Simulation summary

| Crystal | Symmetry | System | lab value | Functional | Remark | Result |
|---|---|---|---|---|---|---|
| ordered Rb0.5Li0.5GaS2 | I-4 | +3% biaxial strain parallel to (100) | - | PET-OMAD-S (machine-learned potential) | - | strain energy per atom 6.285 meV per atom; mean in-plane normal stress in the tension-positive convention 1.386 GPa |
| laitakarite (Bi4Se3) | - | uniaxially strained by -4.5% along [1-100] | - | MACE-MPA-0+D3(BJ) (machine-learned potential) | without LO-TO splitting | highest phonon wavenumber at q = 0 (without LO–TO splitting) 162 cm-1 |
| La2Al2SeS3 | Pm | - | - | DFT-r2SCAN | - | highest phonon frequency at q = 0 for the cell used in the calculation 404.7 cm-1 |
| YGaF6 | Fm-3m | - | - | r2SCAN+D3(BJ)-ATM | - | εs 5.6 |
| CaCdOTe | P63mc | - | - | DFT-HSE06 | - | me* 0.23 mₑ |
| 4H-SiC | - | -3.6% biaxial strain parallel to (0001) | unstrained SiC (4H, P63mc): band gap 3.26 eV (below 5 K) | DD-RSH-CAM | - | calculated bandgap energy 3.07 eV |
| Au | Fm-3m | uniaxially strained by +3% along [110] | - | AM05 | doubtful | strain energy per atom 3.497 meV per atom |
| ScLiCl4 | P2/m | - | - | optB88-vdW | - | E_form -2.36 eV/atom |
| ZrSe2I2 | C2/m | - | - | MACE-MPA-0+D3(BJ) (machine-learned potential) | - | wavenumber of the lowest-lying optical phonon at the Brillouin zone centre (negative if imaginary) 45.87 cm-1 |
| Y4AuZn | P4/mmm | - | - | SCAN+rVV10 | - | E_form -0.51 eV/atom |
| Cu2Nb | I4/mmm | in the NbNi2 lattice | - | MACE-MPA-0 (machine-learned potential) | - | wavenumber of the lowest-lying optical phonon at the Brillouin zone centre (negative if imaginary) 186.4 cm-1 |
| AgBSe2 | Cc | at 4 GPa | - | DFT-r2SCAN | - | unit cell dimension a 4.136 Å; b-axis length 13.97 Å; cell length c 5.896 Å; ρ 5.767 g/cm³; average nearest-neighbour interatomic distance 2.095 Å; shortest Ag nearest-neighbour distance 2.624 Å |